First-principles data

| Formula | Space group | System | Method | Remark | Result |
|---|---|---|---|---|---|
| YScZnIn (110) | No. 216 | film 5.0 angstroms in thickness | HSE12s | - | electronic density of states near the Fermi level (within about 0.2 eV) 1.063 states/eV per atom |
| VCr<sub>2</sub>Pt<sub>8</sub> (001) | No. 71 | film 17.3 angstroms in thickness | PBEsol | - | surface energy per unit area 2.32 J/m^2 |
| Sr<sub>4</sub>BiTe<sub>3</sub> | No. 221 | neutral tellurium-on-strontium antisite defect (next to 2 Bi and 4 Te), relative to the pure elements, supercell of 32 atoms | HSE06 | doubtful: it includes the strain energy of another functional's geometry | energy of formation 3.46 eV |
| Zn<sub>4</sub>Ga<sub>5</sub>Al<sub>2</sub> | No. 12 | - | N12 | - | electronic density of states near the Fermi level (within about 0.4 eV) 0.346 states/eV per atom |
| Mg<sub>2</sub>CdHgSe<sub>4</sub> | No. 1 | substitutional aluminum impurity at the mercury site, sublattice concentration 1/4 | HSE06 | - | calculated largest energy gap near the Fermi level 1.933 eV; calculated ε(lowest unoccupied) − ε(highest occupied) 0.000 eV |
| V<sub>2</sub>Ga<sub>3</sub> | No. 2 | - | PBEsol+DMFT | - | maximum dynamically screened moment of a d shell in the paramagnetic state 0.203 μB; largest instantaneous d-electron local moment 1.900 μB; quasiparticle mass enhancement 1.275 |
| Co<sub>3</sub>Cu<sub>5</sub> | No. 166 | - | PBEsol | - | cell volume per atom 11.0 Å³ per atom |
| Ti<sub>2</sub>CuAl<sub>3</sub> | No. 156 | neutral aluminum vacancy (site 2 of 3), relative to the pure elements, supercell of 24 atoms | PBEsol | - | energy of formation 1.31 eV |
| ZrVSe4 | P21 | neutral Zr interstitial, 24-atom cell, from the pure elements | HSE06 | doubtful: it includes the strain energy of another functional's geometry | energy of formation -2.73 eV |
| InCrS<sub>3</sub> | - | neutral chromium-on-indium antisite defect in a sheet, simulation box of 20 atoms | r2SCAN+rVV10 | doubtful | electron affinity 5.18 eV |
| Bi2Ge2O7 | C2/m | (110) surface, 17.0 Å film | PBEsol | - | electron affinity 4.04 eV |
| TaRhAl<sub>2</sub> | No. 123 | substitutional titanium impurity at the tantalum site, sublattice concentration 1/8 | TPSS | doubtful: it includes the strain energy of another functional's geometry | energy of substitution -0.45 eV |
| Sb<sub>4</sub>Se<sub>3</sub> | No. 166 | - | rev-vdW-DF2 | - | calculated ε(lowest unoccupied) − ε(highest occupied) 0.000 eV |
| Mg<sub>2</sub>Sc<sub>2</sub>Cu (110) | No. 139 | film 4.6 angstroms in thickness | PBEsol | - | surface energy per unit area 1.11 J/m^2 |
| SrCu<sub>2</sub>As<sub>2</sub> | - | (100)-oriented slab, approximately 11 Å thick, indexed in the ordered unit cell, with Pd on the outermost Cu sites | PBEsol | - | electronic density of states near the Fermi level (within about 0.2 eV) 0.421 states/eV per atom |
| Sc2CSe | R3m | - | HSE06 | - | calculated energy band gap 1.51 eV |
| Ta<sub>3</sub>V<sub>3</sub>Si<sub>2</sub> | No. 155 | - | MS1 | - | E<sub>f</sub> -0.29 eV per atom |
| RuAl<sub>6</sub> | No. 63 | substitutional silver impurity at the aluminum site (site 3 of 3), sublattice concentration 1/24 | PBEsol | - | electronic density of states near the Fermi level (within about 0.4 eV) 0.273 states/eV per atom |
| Au<sub>3</sub>InSbBi | No. 11 | - | PBEsol | - | E<sub>f</sub> -0.07 eV per atom |
| Ga3AlSe4 | P3m1 | I substituting for Se (site 5 of 8), 1 in 24 | OFR2 | doubtful: it includes the strain energy of another functional's geometry | energy of substitution 1.69 eV |
| NiCu<sub>2</sub> (0001) | No. 164 | film 12.2 angstroms in thickness | r2SCAN | doubtful | electron work function 4.94 eV |
| Cs2AuBr7 | I4/mmm | neutral Br vacancy (next to 1 Br), 30-atom cell | LDA | - | M<sub>tot</sub> per cell 1 μB; maximum spin magnetic moment on a single atom 0.329 μB |
| Ga<sub>4</sub>PAs<sub>2</sub>Sb | No. 6 | substitutional silicon impurity at the arsenic site (site 1 of 2), sublattice concentration 1/8 | PBEsol | doubtful | energy of substitution 0.99 eV |
| PtNi<sub>2</sub>Al<sub>3</sub> (10-10) | No. 164 | film 3.6 angstroms in thickness | HSE06 | doubtful: it includes the strain energy of another functional's geometry | surface energy per unit area 1.98 J/m^2 |
| Pb<sub>2</sub>CdSeTe<sub>2</sub> (110) | No. 12 | film 8.3 angstroms in thickness | LDA | - | electron affinity 3.88 eV |
| Rb2SrZn2SeS3 | Cm | - | MACE-MPA-0 (machine-learned potential) | - | Voigt–Reuss–Hill shear modulus 13.47 GPa; E<sub>VRH</sub> 34.24 GPa; ω<sub>max</sub>(Γ) of the simulation cell 280.3 cm-1; formation energy referenced to the C2/m phases of Rb<sub>2</sub>SrZn<sub>2</sub>S<sub>4</sub> and Rb<sub>2</sub>SrZn<sub>2</sub>Se<sub>4</sub> -0.856 meV atom⁻¹; isotropic Poisson ratio (VRH) 0.271; isotropic aggregate V<sub>P</sub> 3.411 km/s |
| Ca<sub>2</sub>YCu<sub>9</sub> | No. 12 | neutral calcium vacancy, relative to the pure elements, supercell of 36 atoms | r2SCAN | - | energy of formation 0.85 eV |
| TiMoNi<sub>4</sub>Si<sub>9</sub> | No. 8 | neutral native nickel interstitial, simulation box of 45 atoms | HSE06 | - | electronic density of states near the Fermi level (within about 0.4 eV) 0.275 states/eV per atom |
| CsKAgSb | P21/m | Si substituting for Sb, 1 in 8 | HSE06 | - | unit-cell edge length a 6.552 Å; b-axis length 6.495 Å; unit cell dimension c 7.514 Å; ⟨d<sub>NN</sub>⟩ (dopant site, 2-fold coordination) 2.500 Å; relative change in mean atomic volume -0.953 % |
| WSb<sub>2</sub>S (110) | No. 12 | film 15.6 angstroms in thickness | N12 | - | electron work function 4.14 eV |
| Y<sub>2</sub>Sc<sub>2</sub>Ag<sub>3</sub>Hg<sub>5</sub> | No. 1 | - | PBEsol | - | cell volume per atom 21.0 Å³ per atom |
| CaNi4O8 | R-3m | P substituting for O (site 1 of 2), 1 in 16 | HSE06 | - | calculated largest energy gap near the Fermi level 0.920 eV; calculated ε(lowest unoccupied) − ε(highest occupied) 0.000 eV; M<sub>tot</sub> per cell 3 μB; maximum spin magnetic moment on a single atom 1.690 μB |